DFT results

Calculations on Ru(EtCp)2 adsorbed on bare Cu(100) (coverage 0.99 per nm², intact) with rev-vdW-DF2 (remark: the same calculation in r2SCAN+rVV10 missed its lab check; partly dissociated, with a bond stretched by over 18%) yield an E_ads (negative for stable adsorption) of -0.83 eV.